Computed values

compound, symmetry, system, theory, remark, result, lab value
(11-20) CuPt-ordered Ga2PAs surface, "R3m, rhombohedral", 3.9 Å thick layer, HSEsol, -, "calculated direct gap Eg,dir 2.667 eV", "GaP0.5As0.5 (alloy, F-43m): smallest direct gap 2.04 eV (polycrystal, 1e+17 carriers per cm³, 300 K, electroreflectance)"
(11-20) MgZnGa surface, "P-6m2, hexagonal", 13.0 Å thick layer, PBEsol+D3(BJ), -, N(E) within ~0.2 eV of EF 0.397 states/eV per atom, -
(10-10) Na3Ba3As2Bi surface, "P-62m, hexagonal", 14.2 Å thick layer, HISS+SOC, -, calculated bandgap 0.6 eV, -
pyrite-type PbO2, Pa-3, "Cl substituting for O, 1 in 16", PBEsol, -, energy of substitution 0.8 eV, -
Ca3IrIn3Ge2, "P-62m, hexagonal", -, PET-OMAD-S (machine-learned potential), -, atomic volume 22 Å³ per atom, -
TiV2Mn, Immm, "neutral Mn vacancy, 36-atom cell", HSE06, -, N(E) within ~0.4 eV of EF 0.775 states/eV per atom, -
SrH4O2Cl2, C2/c, "Se substituting for Cl, 1 in 8", rVV10, -, energy of substitution 3.4 eV, -
Pt2AgZn2, -, "(100) film, thickness ≈ 7 Å, indices referred to the ordered cell", r2SCAN, -, vacuum work function 4.8 eV, -
Cs2MgBr4, "I4/mmm, tetragonal", -, r2SCAN, -, direction-averaged hole mass mh (harmonic mean) 1.246 m₀, -
ZrNbAlC, "P63mc, hexagonal", -, PBEsol, -, N(E) within ~0.4 eV of EF 0.353 states/eV per atom, -
(010) Cd3S2Te surface, "Fdd2, orthorhombic", 12.8 Å thick layer, r²SCAN+D4+SOC, doubtful: it includes the strain energy of another functional's geometry, surface formation energy 0.4 J/m^2, -
Sr3ScIn12, "P4/mmm, tetragonal", "neutral V_In defect (site 5 of 5), supercell size: 32 atoms", r2SCAN, -, mean outward displacement of first-shell atoms from the defect site -0.058 Å; largest displacement magnitude among host-lattice atoms 0.265 Å, -
(100) SrAg2SbAs surface, "P4/nmm, tetragonal", 4.6 Å thick layer, MS1, -, vacuum work function 4.2 eV, -
Sn4CdHg3S8, "P-3m1, trigonal", -, PET-OMat-S (machine-learned potential), -, formation energy -0.3 eV atom⁻¹, -
(010) Sc2InN3 surface, "Pmmn, orthorhombic", 4.5 Å thick layer, HSE06, -, surface formation energy 1.1 J/m^2, -
spinel MgIn2Se4, -, "neutral Mg_i defect, 28 atoms per supercell, pure elements as reference", HSE06, doubtful: it includes the strain energy of another functional's geometry, formation energy 0.3 eV, -
(100) Pb2CdS3 surface, "Immm, orthorhombic", 8.0 Å thick layer, HSE06@PBE, -, E_vac − E_VBM 5.1 eV, -
Hf4Ta3MoGe4, "Pm, monoclinic", -, PBEsol, -, N(E) within ~0.4 eV of EF 0.404 states/eV per atom; enthalpy of mixing ΔH_mix from the Pnma end members HfMoGe and HfTaGe -21.46 meV atom⁻¹, -
Nb6SnS8, "P-3, trigonal", -, GFN1-xTB (tight binding), -, N(E) within ~0.4 eV of EF 0.951 states/eV per atom, -
YNiGe, Pnma, "neutral Ni-on-Ge antisite, 24-atom cell", r2SCAN, -, N(E) within ~0.4 eV of EF 0.594 states/eV per atom, -
(010) AgAl3 surface, "Pmmn, orthorhombic", 6.0 Å thick layer, PBEsol, -, vacuum work function 4.4 eV, -
Ta3Nb8, C2/m, "(001) surface, 12.4 Å film", r2SCAN, -, N(E) within ~0.2 eV of EF 1.246 states/eV per atom, -
Sc3SiC, "Pm-3m, cubic", -, r2SCAN, -, a 4.418 Å, -
(100) IrNi5 surface, "C2/m, monoclinic", 15.0 Å thick layer, PBEsol, -, magnetic moment 0.6 μB per atom, -
Ta3NbV6Si6, "Amm2, orthorhombic", -, vdW-DF2, -, formation energy -0.3 eV atom⁻¹, -
SiO2, "Pmma, orthorhombic", "F_O defect (site 2 of 4), 1 of 24 replaced", BLYP, -, total spin moment per cell 1 Bohr magnetons, -
(10-10) Al3PAs2 surface, "P63mc, hexagonal", 10.3 Å thick layer, r²SCAN+D3(BJ), -, E_vac − E_VBM 5.6 eV, -
BaCdOS, -, "(11-20) film, thickness ≈ 8 Å, indices referred to the ordered cell, Sr substituted for the outermost Ba", HISS+SOC, -, conduction band minimum below the vacuum level 2.3 eV, -
Ti4ZnN2, "Cmcm, orthorhombic", "neutral V_Ti defect (4-fold site), supercell size: 42 atoms", r2SCAN, -, N(E) within ~0.4 eV of EF 0.490 states/eV per atom, -
Ca2NbN3, C2/c, -, PBEsol, -, direction-averaged hole mass mh (harmonic mean) 0.557 m₀; GH 51.89 GPa; Hill-averaged Young's modulus 136.7 GPa; Hill-averaged Poisson ratio 0.317; polycrystalline longitudinal sound velocity 7.013 km s⁻¹, -
Co2PtNi4, "Imm2, orthorhombic", -, MACE-MPA-0 (machine-learned potential), without LO-TO splitting, highest phonon wavenumber at q = 0 (without LO–TO splitting) 248 cm^-1, -
RbPbTlBr6, "P312, trigonal", -, r2SCAN, -, "calculated direct gap Eg,dir 1.874 eV", -